First-principles data

Crystal, Space group, Functional, Remark, Result, measured
orthorhombic calcium iodide (CaI2), #60, r2SCAN, -, calculated density 3.91 g cm⁻³; formation energy with respect to competing phases 36 meV atom⁻¹; cohesive energy (E_coh) 3.36 eV per atom, "CaI2 (P-3m1): density = 3.956 g/cm³, cohesive energy = 227.5 kcal/mol (298 K)"
monoclinic LiPdAg4, #12, r2SCAN, -, calculated density 9.27 g cm⁻³; formation energy with respect to competing phases 7 meV atom⁻¹; cohesive energy (E_coh) 3.00 eV per atom; DOS at E_F 0.24 per eV per atom, -
cubic Mn2CuIn (100) surface, #216, r2SCAN, -, surface energy σ 1.23 J/m², -
orthorhombic Y3MgSn2, #26, r2SCAN, the magnetic order is undecided, net spin moment 0.22 μ_B/atom, -